Computed values

Calculations on BaRuIrSi2 (I-4m2, No. 119) with DFT (r2SCAN) yield an enthalpy of formation of -0.82 eV/atom.
With DFT (r2SCAN), we obtain for Li3OsCl8 (C222) an average net Bader charge per Li atom of 0.91 e, an average net Bader charge per Os atom of 1.71 e and an average net Bader charge per Cl atom of -0.56 e.